Ca₃Pt₈Ga (R3m); r²SCAN; nearest-neighbour Pt–Pt distance 2.66 angstrom; nearest-neighbour bond length d(Pt–Ga) 2.69 angstrom; nearest-neighbour bond length d(Ca–Pt) 3.01 angstrom
Sr5Al2Bi (I4/mcm); r²SCAN; total spin magnetic moment with spin-orbit coupling 2.22 μB per formula unit
Sc₄SiSb (C2/c); r²SCAN; saturation magnetization 0.23 T; Fermi-level spin polarization -5 %
Y₂OTe₂ (C2/m); r2SCAN+rVV10; hole effective mass at 9 degrees from the direction perpendicular to the bc plane 0.84 mₑ; b-axis hole effective mass 1.3 mₑ; hole mass 9° off the c-axis 2.7 mₑ
La₂AlSi₃ (Imm2); r²SCAN; ε2 at 3 eV excluding the intraband (Drude) term 15; ε2 at 5 eV excluding the intraband (Drude) term 8.2
C9H18N4O2 (P-1); HSE06; computed minimum vertical gap between the valence and conduction bands 5.57 eV; computed band-gap energy (incl. SOC) 5.51 eV
BaAg₂SiSe₃S (P1); r2SCAN+rVV10; bulk modulus 44 GPa
Zn₃Ga₂Al₃ (Cmcm); r²SCAN; 3d-projected electron count per Zn site in the occupied bands 9.9; band center ε_3d − EF of occupied Zn states -7.85 eV; 4s-projected electron count per Ga site in the occupied bands 1.2; band center ε_4s − EF of occupied Ga states -6.14 eV; 4p-projected electron count per Ga site in the occupied bands 2.3; band center ε_4p − EF of occupied Ga states -4.28 eV
CsTi5Te8 (C2/m); r2SCAN+rVV10; heat of formation -0.95 eV atom⁻¹
Mn₃SnCl₈ (R-3m); r2SCAN+U+rVV10; ⟨μ_spin(Mn)⟩ including induced moments 5 μB
Y₃MgAl₂ (P-3m1); r²SCAN; G 38.4 GPa; E 94.8 GPa; Poisson ratio (ν) 0.23; calculated density 3.90 g/cm³; K 59.4 GPa; AU 2.6
Sr₁₆Ti₈O₃₁ (P-1); r2SCAN+U; mean Bader effective charge QB of Sr 1.58 e; mean Bader effective charge QB of Ti 2.24 e; mean Bader effective charge QB of O -1.40 e